Crystal  Space group  Method  Result
Li$_3$AuSe$_2$  R$\bar{3}$c, No. 167  r2SCAN+rVV10  lowest optical vibration at Γ 47 cm⁻¹; highest vibration at Γ, with the longitudinal shift 364 cm⁻¹
Rb3Cd2Cl7  I4/mmm  r2SCAN+rVV10  lowest optical vibration at Γ 30 cm⁻¹; highest vibration at Γ, with the longitudinal shift 290 cm⁻¹; mean frequency of the polar vibrations 65 cm⁻¹